Calculated properties

With DFT (r2SCAN), we obtain for In3MgSr (I-4m2) a volume of 28 Å³/atom.